DFT results

Formula  Space group  Case  Theory  Remark  Result
TaW$_3$Se$_8$  P$\bar{6}$m2  $\mathrm{P_{Se}}$ (site 2 of 4), x_P = 12.5%  SCAN  doubtful  mean density of states in a window of roughly ±0.4 eV centred on E$_F$ 0.363 states/eV per atom
SrSi2  Fddd  -  GGA-PBEsol  doubtful  mean density of states in a window of roughly ±0.4 eV centred on E$_F$ 0.288 states/eV per atom
L12 PtAu3  Pm-3m  -  GGA-PBEsol  doubtful  mean density of states in a window of roughly ±0.4 eV centred on E$_F$ 0.443 states/eV per atom
ThNi2Ge2  I4/mmm  Pb substituting for Ge, under +0.75% of biaxial strain in the (001) plane (on the ordered crystal's own axes), 1 in 10  rev-vdW-DF2  -  mean density of states in a window of roughly ±0.4 eV centred on E$_F$ 0.592 states/eV per atom
SbBN2  P3m1  Se substituting for N (site 2 of 4), 25% Se  rev-vdW-DF2  -  mean density of states in a window of roughly ±0.4 eV centred on E$_F$ 0.168 states/eV per atom
Ta$_3$B$_2$Al  C2/m  -  LDA  -  mean density of states in a window of roughly ±0.4 eV centred on E$_F$ 0.302 states/eV per atom
TiNbW2Al12  Fmmm  -  GGA-PBEsol  -  mean density of states in a window of roughly ±0.4 eV centred on E$_F$ 0.322 states/eV per atom
TiMoCN  P3m1  $\mathrm{B_{C}}$ (site 2 of 2), 1 in every 8 substituted  r²SCAN  -  mean density of states in a window of roughly ±0.4 eV centred on E$_F$ 0.489 states/eV per atom
HfTiB4  P6/mmm  -  LAK  -  mean density of states in a window of roughly ±0.4 eV centred on E$_F$ 0.123 states/eV per atom
ordered Hf$_{0.5}$Ti$_{0.5}$N  P4/mmm  $\mathrm{Zr_{Hf}}$, 1 in every 8 substituted  GGA-PBEsol  -  mean density of states in a window of roughly ±0.4 eV centred on E$_F$ 0.389 states/eV per atom
ordered Hf$_{0.5}$Zr$_{0.5}$STe  -  2D sheet  rSCAN  -  mean density of states in a window of roughly ±0.4 eV centred on E$_F$ 0.143 states/eV per atom
B2 CoAl  Pm-3m  neutral Al vacancy, 32-atom cell  GGA-PBE  -  mean density of states in a window of roughly ±0.4 eV centred on E$_F$ 0.435 states/eV per atom
TiAu$_4$  C2/m  $\mathrm{Ag_{Au}}$, 1 in every 24 substituted  r²SCAN  doubtful  mean density of states in a window of roughly ±0.4 eV centred on E$_F$ 0.451 states/eV per atom
LaIrP  I4$_1$md  $\mathrm{Se_{P}}$, 1 in every 10 substituted  MS2  -  mean density of states in a window of roughly ±0.4 eV centred on E$_F$ 0.569 states/eV per atom
ScCoRh  Imma  -  LDA  -  mean density of states in a window of roughly ±0.4 eV centred on E$_F$ 1.126 states/eV per atom; degree of spin polarisation around E$_F$ -10.19 %; highest spin magnetic moment among all atomic sites 0.252 μ_B
TiTaSi$_4$  Amm2  $\mathrm{Si_{Ti}}^{0}$, 30-atom simulation cell  r²SCAN  -  mean density of states in a window of roughly ±0.4 eV centred on E$_F$ 0.334 states/eV per atom